Calculated properties

tetragonal CsAlH$_4$ (space group I$\bar{4}$m2, tetragonal)
functional: GGA-PBE
hole eff. mass (directional harmonic avg.): 1.429 m0